Calculated properties

Calculations on TiTaSe in P4/nmm, No. 129 with optB86b-vdW yield a net magnetic moment of 0.0 μB per atom.

Calculations on antiperovskite Sr3SnO in Pm-3m with r2SCAN meta-GGA yield a net magnetic moment of 0.0 μB per atom.

With GGA-PBEsol, we obtain for Sc3AsTe2 in C2/m, No. 12 a net magnetic moment of 0.0 μB per atom.

Calculations on MoTcB in Cmcm with r2SCAN meta-GGA yield a net magnetic moment of 0.0 μB per atom.